Calculated properties

[HISS] MnNiSi in P63/mmc: near-Fermi-level density of states (DOS, window half-width ≈ 0.2 eV) = 0.204 states/eV per atom, spin polarization ratio near the Fermi energy = -23.53 %, largest atomic spin magnetic moment = 3.961 μB